{"compound": "ZrPbO3", "space_group": "Pnma", "method": "PBE", "formation energy from the elements [eV per atom]": -2.5}
{"compound": "AlLuO3", "space_group": "C2/m", "method": "PBE", "remark": "doubtful", "hole effective mass (harmonic mean over directions) [mₑ]": 1.206}